DFT results

PbSi3 in R3m by DFT (LDA) → softest optical mode frequency at q = 0 (negative if unstable) 69.08 cm⁻¹
sodium cobalt oxide in P-3m1 by vdW-DF-cx (remark: doubtful: it includes the strain energy of another functional's geometry) → relative energy vs. the R-3m polymorph 55.85 meV per atom